Simulation summary

clean GaN(0001)-(2×2) with Ga adatoms, neutral Be atom on Ga's site, periodic surface cell, 1.05 nm² by r²SCAN+rVV10 (remark: includes a rearrangement of the surface; the polar slab has an unscreened field) => Bader charge of the Be atom (in the top atomic layer (a site that bears an adatom)) 1.73 e
Al7BN8 in Cm, monoclinic, beryllium-for-boron substitution (Be_B), ordered alloy by r²SCAN => Bader charge on Be for defect charge state q = -1 1.73 e
ZrO2 in Pca21, Be on Zr's site by r²SCAN => Bader charge on Be for defect charge state q = 0 1.77 e, Bader charge on Be for defect charge state q = -2 1.76 e
InAl7N8 in Cm, monoclinic, beryllium-for-aluminum substitution (Be_Al), chemically ordered alloy, 4b site, 4 N neighbors, mean bond length 1.89 Å by r²SCAN => Bader charge on Be for defect charge state q = -1 1.73 e
quartz (silicon dioxide) in P3_221, trigonal, beryllium-for-silicon substitution (Be_Si) by r²SCAN => Bader charge on Be for defect charge state q = -2 1.78 e
zincblende boron nitride, beryllium-for-boron substitution (Be_B) by r²SCAN => Bader charge on Be for defect charge state q = -1 1.70 e
anatase (titania), beryllium-for-titanium substitution (Be_Ti) by r²SCAN (remark: this charge state isn't settled) => Bader charge on Be for defect charge state q = +4 1.77 e, Bader charge on Be for defect charge state q = +1 1.77 e, Bader charge on Be for defect charge state q = -2 1.78 e
beta-gallium(III) oxide, beryllium-for-gallium substitution (Be_Ga), Wyckoff position 4i, 4-fold coordinated by O, average bond length 1.85 Å by r²SCAN => Bader charge on Be for defect charge state q = +1 1.76 e, Bader charge on Be for defect charge state q = -1 1.77 e
ScAl7N8 in Cm, Be on Sc's site, an ordered alloy by r²SCAN => Bader charge on Be for defect charge state q = -1 1.73 e